First-principles data

According to DFT (r2SCAN), Al₂InNP₂ (I4̄m2, tetragonal) (remark: doubtful: it includes the strain energy of another functional's geometry) has an energy of formation of -0.60 eV per atom.